First-principles data

Interstitial Fe in beta-Si3N4 (P63/m) (charge -2, spin 1, about Cs symmetry) was studied in DD-PBE0 on HSE06 geometries, where its net spin on all the Fe atoms equals 2.43 electrons, its net spin on all the N atoms equals -0.09 electrons and its net spin on all the Si atoms equals -0.34 electrons.
A Fe_Ga center in wurtzite gallium nitride (0 charge state, S = 5/2, near-C3v symmetry) was studied in r2SCAN on HSE06 geometries, where its net spin on all the Fe atoms equals 3.99 electrons, its net spin on all the Ga atoms equals 0.13 electrons and its net spin on all the N atoms equals 0.88 electrons.
A Fe_Si center in c-silicon (net charge 0, S = 2 spin state, roughly Cs-symmetric) was studied in hybrid DFT (HSE06), where its net spin on all the Fe atoms equals 3.62 electrons and its net spin on all the Si atoms equals 0.38 electrons.